{"compound": "Li2CdSiTe4", "space_group": "I-42m, no. 121", "method": "DFT (r2SCAN)", "BTE-calculated LTC along the a axis at 300 K using r2SCAN [W/m-K]": 4.09, "b-axis κl at T = 300 K obtained by solving the BTE with the r²SCAN functional [W/m-K]": 4.09, "c-axis κ_lat at 300 K from first-principles Boltzmann transport (r²SCAN) [W/m-K]": 2.45, "phonon MFP at 50% of cumulative κL at 300 K from the Boltzmann transport equation with r2SCAN [nm]": 58.2, "isotopically pure average lattice thermal conductivity at 300 K (r2SCAN, BTE) [W/m-K]": 3.62, "Γ_4ph/Γ_total of heat-carrying phonons at 300 K (r2SCAN, BTE) [%]": 17.1}
{"compound": "HgFe2O4", "space_group": "Fd-3m", "method": "r²SCAN+U", "modulus of rigidity [GPa]": 44, "E [GPa]": 121}
{"compound": "HP-Bi2O3", "method": "DFT (r2SCAN)", "theoretical Kane energy EP of the lowest direct interband transition [eV]": 1.34}
{"compound": "Cs6HgO2 (11-22)", "space_group": "P-31m, no. 162", "method": "r²SCAN+rVV10", "specific surface energy [J/m2]": 0.15}
{"compound": "perovskite HoScO3", "method": "r²SCAN+rVV10", "modulus of rigidity [GPa]": 92, "E [GPa]": 237}
{"compound": "θ-CuAl2", "space_group": "I4/mcm, no. 140", "observed": "density 4.27 g/cm³ (θ)", "method": "DFT (r2SCAN)", "density [g/cm³]": 4.52, "ΔE vs. competing phases [meV atom⁻¹]": 52, "E_coh per atom [eV per atom]": 3.85, "DOS at EF [per eV per atom]": 0.32}
{"compound": "La3BiO6", "space_group": "C2/m, no. 12", "system": "temperature: 300", "method": "DFT (r2SCAN)", "c-axis κ_lat at 300 K from first-principles Boltzmann transport (r²SCAN) [W/m-K]": 2.01}
{"compound": "Ga2GeTe", "space_group": "I-42d, no. 122", "method": "strained cells' stresses (r²SCAN)", "longitudinal modulus M passed to AMSET [GPa]": 98}
{"compound": "MgNi4O8", "space_group": "R-3m, no. 166", "method": "HSE06, on the structure from r²SCAN+U, of the electrons alone, at long wavelengths", "n_max − n_min": 1.106, "optical index n": 2.570}
{"compound": "La2Mn3IrSi4", "space_group": "P-4m2, no. 115", "method": "DFT (r2SCAN)", "net magnetic moment μ [μB per atom]": 0.36}
{"compound": "Hf2Pt3", "space_group": "I4/mmm, no. 139", "method": "DFT (r2SCAN)", "net magnetic moment μ [μB per atom]": 0.00}
{"compound": "LiBa3Zr5Ta3O21", "space_group": "Cmc21, no. 36", "method": "DFT (r2SCAN)", "net magnetic moment μ [μB per atom]": 0.00}
{"compound": "NdB", "space_group": "Cmcm, no. 63", "method": "rev-vdW-DF2", "mean atomic volume [A^3/atom]": 20.2}
{"compound": "Ge3SiO8", "space_group": "P3221, no. 154", "method": "r²SCANh", "remark": "without LO-TO splitting", "highest phonon wavenumber at q = 0 (without LO–TO splitting) [1/cm]": 1081}
{"compound": "Ag2CdGeO4", "space_group": "I-4", "system": "(001) surface", "method": "DFT (r2SCAN)", "specific surface energy [J/m2]": 0.58}
{"compound": "CaNd6Se8", "space_group": "Fm-3m", "method": "DFT (r2SCAN)", "electron-phonon resistivity at 300 K [μΩ·cm]": 31.6}
{"compound": "Ga2BiSb", "space_group": "I-42d", "method": "HSE06+D3", "theoretical electronic band gap [eV]": 0.00}
{"compound": "Y5CuTe4", "space_group": "I4/m, no. 87", "method": "r²SCAN+rVV10", "modulus of rigidity [GPa]": 36, "E [GPa]": 90}
{"compound": "YIn2Sn", "space_group": "P4/mmm", "method": "DFT (r2SCAN)", "density [g/cm³]": 7.24, "ΔE vs. competing phases [meV atom⁻¹]": 13, "E_coh per atom [eV per atom]": 3.54, "DOS at EF [per eV per atom]": 0.42}
{"compound": "Sb3AsTe6", "space_group": "Cm, no. 8", "method": "hybrid DFT (HSE06)", "theoretical Eg (direct) [eV]": 0.58, "theoretical energy gap including spin-orbit interaction [eV]": 0.22}
{"compound": "La3Bi2Se", "space_group": "Immm, no. 71", "method": "DFT (r2SCAN)", "net magnetic moment μ [μB per atom]": 0.00}
{"compound": "Cs2Na2IrO4", "space_group": "C2/m", "method": "time-dependent r²SCAN", "main EELS peak energy (TDDFT) [eV]": 23.8}
{"compound": "Tm2Mn2O7", "space_group": "Fd-3m", "method": "DFT (r2SCAN)", "modulus of rigidity [GPa]": 128, "E [GPa]": 323}
{"compound": "Mn3Ge2", "space_group": "R-3m", "method": "r²SCAN+DMFT at 600 K with a fixed double counting", "visible light transmittance of a 10 nm metal film (DMFT) [%]": 23, "Eg from paramagnetic DMFT optics [eV]": 0.0, "conductivity spectral weight from 0 to 0.5 eV in DMFT, normalised to its band-theory value [%]": 66, "DMFT absorption coefficient at 5000 nm [per μm]": 20.2, "reflectivity at 5000 nm (DMFT) [%]": 78, "solar absorptance αs of a planar surface (DMFT) [%]": 44.6}